Computed values

Task: estimate the PBEsol+SOC result for GeInLa (P-6m2).
Answer: density of states within about 0.2 eV of the Fermi level 0.289 states/eV per atom and mean Fermi velocity 4.754 10⁵ m/s

Q: What does DFT-PBE give for Mo3N4W (P-6m2) (-3% uniaxial strain along [0001])?
A: The density of states within about 0.2 eV of the Fermi level is 0.374 states/eV per atom.